DFT results

With r2SCAN+rVV10 shifted to the HSE06 gap, we obtain for triclinic C20H12N2O4Pb in P-1, No. 2 a n(0) of 1.87, an ε_inf of 3.49, a RI at 589 nm of 1.94, a long-wavelength birefringence of 0.356, a birefringence at 589 nm of 0.417 and a νd of 17.